First-principles data

Crystal; Symmetry; Case; Functional; Remark; Result
gas-phase reaction GeI2 → GeI + I; -; -; ωB97M(2)//PBE0-D3(BJ); spin-orbit coupling is treated only roughly; bond dissociation energy at 298 K (as an enthalpy) 255.9 kJ mol⁻¹
Ga2O3 with an amorphous structure; -; "O atom (neighbours Ga at 1.84 Å (which has 5 O), Ga at 1.87 Å (5 O), Ga at 1.90 Å (3 O); 3.86 Å from the defect) at an O vacancy holding one H (charge 0; as H on metal; the missing O was bonded to 3 Ga; nearest metals Ga at 1.8 Å, Ga at 2.0 Å, Ga at 2.2 Å, Ga at 3.2 Å and Ga at 3.3 Å)"; HSE06 on r2SCAN geometries; "not checked against measurements; a learned potential made the glass; this form is never the stable one in HSE06"; "A_iso(¹⁷O) -53.7 MHz; smallest-magnitude principal component of the oxygen-17 hyperfine interaction -45.0 MHz; intermediate-magnitude principal value of the ¹⁷O hyperfine tensor -45.2 MHz; oxygen-17 principal hyperfine parameter A of largest magnitude -70.8 MHz"
a rearranged form of amorphous InGaZnO4 with OH, after replacing 0.9 OH per nm² by F; -; 1.16 nm² cell; HSE06//r2SCAN+rVV10; one patch of a glass that a learned potential made; shift of the vacuum level from the unmodified surface, relative to the potential deep in the slab 0.06 eV
gas-phase dissociation SnH2(OMe2)⁺ → SnH(OMe2)⁺ + H; -; -; ωB97M-V//ωB97X-D3(BJ); not checked against measurements; 0 K dissociation energy 1.40 eV
polar orthorhombic (Pca21) Hf0.5Zr0.5O2 with La on 6.25% of the cation sites and compensating vacancies on 1.56% of the O sites; -; clamped to the polar phase's (111) plane at -2% biaxial strain, in its own lowest orientation, one quasi-random Hf15Zr15La2O63 cell; r²SCAN; not checked against measurements; "minimum pseudocubic lattice parameter 5.055 Å; median of the three pseudocubic lattice parameters 5.112 Å; max(apc, bpc, cpc) 5.250 Å"
one Ir atom on free-standing monolayer 1H-MoS2 with two neighbouring S vacancies in the upper face; -; -; RPBE on r2SCAN+rVV10 geometries; "not checked against measurements; the highest hop lies on one face, not in the crossing"; "crossing barrier from the upper face to the lower face, with the landed adatom as initial state 3.24 eV; permeation barrier through the sheet from the lower side, relative to the adsorption site where the atom lands 1.31 eV"
1L-PtSe2 on polar 1L-Ga2S3 (α-In2Se3 type); -; 1×1 on 1×1 cells, the polar layer strained to fit, as the polar layer's dipole switches from away from PtSe2 to toward it; rev-vdW-DF2; not checked against measurements; "ΔE 2.43 meV Å⁻²; change in the vacuum electrostatic potential offset V_top − V_bottom 2.399 V; Δ[⟨φ⟩(PtSe2 atoms) − ⟨φ⟩(polar-layer atoms)] 1.084 V"
substrate-free HfO2 film 5 cation layers thick, cut parallel to the (-111) plane of the monoclinic P21/c crystal; -; with 5 H2O taken up on each face per 44 Å² cell; r2SCAN+rVV10; not checked against measurements; "surface stress along the 6.69 Å cell edge (tensile positive) 0.91 N/m; diagonal component of the surface stress tensor perpendicular to the 6.69 Å lattice vector (tension taken as positive) 1.56 N/m; magnitude of the shear component of the surface stress along the 6.69 Å axis 0.27 N/m"
bare Cu(111) surface; -; "reaction HfCp(NMe2)3 → Hf(C5H5)(NMe2)2* + NMe2* (HfCp(NMe2)3 = (cyclopentadienyl)tris(dimethylamido)hafnium) at a full inhibitor layer of pyridine (bound by pyridine → C5H4N* + ½ H2; 4.7 per nm²), 1.48 nm² cell, gas at 10 Pa"; transition-state theory on r2SCAN+rVV10; "not checked against measurements; a surface atom is drawn up, over an unknown barrier; from a constrained structure, not a true saddle; the final products' energy is unknown; with estimated vibrations"; "log10 of the net turnover frequency in s⁻¹ at 150 °C, neglecting competing reactions -44.0; log10 of the net turnover frequency in s⁻¹ at 250 °C, neglecting competing reactions -36.6; log10 of the net turnover frequency in s⁻¹ at 350 °C, neglecting competing reactions -31.6"
wurtzite AlN with Hf on 8.33% of the cation sites and C on 8.33% of the anion sites; -; stress-free, one quasi-random Al44Hf4C4N44 cell; r2SCAN+rVV10; -; "average Born dynamical charge of C transverse to the c axis -2.50 e; mean c-axis Born effective charge of C -3.39 e"
HfSiO4; I41/amd; O monovacancy, charge -1, spin 1/2, about Cs symmetry, nucleus: Si with 4 O at 1.59 to 1.64 Å, 3.16 Å from the atom with the most spin; DD-PBE0 on HSE06 geometries; "this charge is never the stable one; the isotropic part lacks core polarization"; "²⁹Si isotropic hf coupling (Axx + Ayy + Azz)/3 -25.6 MHz; axial component b of the ²⁹Si hyperfine tensor (A∥ = a + 2b) -1.82 MHz"
Ir(111) with a quarter monolayer of O adsorbed at fcc hollows in a (2×2) pattern; -; "C atom (in CF; bonded to F, and to O and Ir of the surface) of reacted CF2 (split into CF (on Ir and O) and F (on Ir)), coverage 0.98 per nm²"; r2SCAN on r2SCAN+rVV10 geometries; other products may be lower; "ground-state Bader charge of C 1.45 e; Bader charge on core-ionised C, counting the hole's positive charge 0.55 e; adsorbate Bader electron gain in the core-hole state (overstates charge transfer) 1.59"
hydroxylated α-Al2O3(0001) termination with 15.3 μ-OH/nm²; -; "surface O atom (bonded to H and 2 Al, and to Hf of the adsorbate; donating 2 H bonds to O; level with the adsorbate-free surface's top heavy atom; one of 3 alike) beside intact adsorbed HfI4, coverage 0.73 per nm²"; r2SCAN+rVV10; -; "d_O-H 0.99 Å; minimum O–Al bond length 1.92 Å; max. O-Al bond distance 2.02 Å; length of the O-Hf bond to the adsorbed species 2.25 Å; H-to-acceptor separation in the shortest hydrogen bond donated to oxygen 2.01 Å"
supported Al_4 cluster on SiC(0001) (4H polytype, one terminal H on every top Si site); -; lowest form found, unreacted with the surface; PBEsol; "the same calculation in r2SCAN+rVV10 missed its lab check; a larger cell may hold a lower, longer shape"; "energy gain per atom on clustering of isolated adatoms (positive if clustering is favourable) 1.35 eV; adatom detachment energy (one atom, final state an isolated adatom) 2.41 eV; ΔE per atom relative to bulk metal 1.89 eV; binding energy per atom relative to free atoms (positive = bound) 1.92 eV; dissociation energy into adsorbed 2-atom and 2-atom clusters 3.00 eV"
a-InZnO (In:Zn = 1:3); -; "Zn atom (neighbours O at 1.97, 1.98 and 2.03 Å; H at 1.68 Å; nearest metal Zn at 2.91 Å; 1.68 Å from the defect) at an O vacancy holding one H (charge +1; as H on metal; the missing O was bonded to 1 In and 3 Zn; nearest metals Zn at 2.0 Å, Zn at 2.0 Å, In at 2.4 Å, Zn at 2.4 Å and Zn at 3.2 Å)"; HSE06 ΔSCF on r2SCAN geometries; "not checked against measurements; a learned potential made the glass; without the cell's charged background, about 0.2 eV higher per unit of positive charge"; zinc 2p core-level binding energy minus its mean value in the film without defects 0.41 eV
bare RuAl(110); -; F atom (bonded to W) of intact adsorbed WF6, coverage 1.00 per nm²; r2SCAN+rVV10; "partly dissociated, with a bond stretched by over 18%; at best metastable, as a reacted form is lower"; "d_F-W 1.89 Å; height z (z = 0 at the top heavy atom of the adsorbate-free surface) 3.7 Å"